Calculations on TaMoS2Te2 in R3m, #160 with LDA yield a DOS within ~0.2 eV of EF of 0.572 states/eV per atom.
Calculations on the Mn-Fe-Co-Pt compound Mn2Fe3Co2Pt in C2/m, #12 (+3.6% uniaxial deformation along [001]) with PBEsol yield a DOS within ~0.2 eV of EF of 0.671 states/eV per atom, a degree of spin polarisation around EF of 20.55 %, a max. atomic spin moment ms of 2.987 μB, an E_strained − E_unstrained of 6.929 meV atom⁻¹ and a σ_uniaxial (tensile > 0) of 5.132 GPa.
Calculations on L12 TiPt3 in Pm-3m, #221 (under uniaxial strain of +1% in the [001] direction, other dimensions fixed) with TPSS (remark: doubtful) yield a DOS within ~0.2 eV of EF of 0.478 states/eV per atom and a mean magnitude of the group velocity on the Fermi surface of 2.370 10⁵ m/s.
With WC, we obtain for the Ba-Sr-Y compound BaSr4Y4 in I4/mmm, #139 a DOS within ~0.2 eV of EF of 1.733 states/eV per atom.
With PBEsol, we obtain for the Ru-Co-Ni compound RuCo4Ni3 in Pmmm, #47 a DOS within ~0.2 eV of EF of 1.501 states/eV per atom, a degree of spin polarisation around EF of -23.10 % and a max. atomic spin moment ms of 1.616 μB.
With PBEsol, we obtain for the U-Co-Pt-Pb compound U2CoPtPb in Pmc21, #26 a DOS within ~0.2 eV of EF of 2.167 states/eV per atom, a degree of spin polarisation around EF of 67.73 % and a max. atomic spin moment ms of 1.449 μB.
With r2SCAN+SOC, we obtain for fluorite-type AuIn2 (-1.5% uniaxial deformation along [111]) a DOS within ~0.2 eV of EF of 0.325 states/eV per atom, a mean magnitude of the group velocity on the Fermi surface of 11.44 10⁵ m/s, an E_strained − E_unstrained of 0.674 meV atom⁻¹ and a σ_uniaxial (tensile > 0) of -0.960 GPa.
With LDA, we obtain for the Pt-Rh-Al compound PtRh3Al4 in Im-3m, #229 a DOS within ~0.2 eV of EF of 0.525 states/eV per atom.
With PBEsol, we obtain for the Cr-Mo compound Cr4Mo in R-3m, #166 (lattice parameters set to V4Mo values) a DOS within ~0.2 eV of EF of 0.802 states/eV per atom.
Calculations on dihafnium silicide (Hf2Si) in I4/mcm, #140 with PBEsol yield a DOS within ~0.2 eV of EF of 0.412 states/eV per atom.
With AM05, we obtain for Ba2CoOsO6 (barium cobalt osmium oxide) in Fm-3m, #225 (remark: not the ground state) a DOS within ~0.2 eV of EF of 0.817 states/eV per atom, a degree of spin polarisation around EF of 21.27 % and a max. atomic spin moment ms of 2.558 μB.
With HSE06, we obtain for the Ta-Rh compound TaRh5 in Cmmm, #65 (ε_biax = +0.5% in the (010) plane) a DOS within ~0.2 eV of EF of 0.492 states/eV per atom, an E_strained − E_unstrained of 1.007 meV atom⁻¹ and an average in-plane stress (σxx + σyy)/2 (tensile > 0) of 2.246 GPa.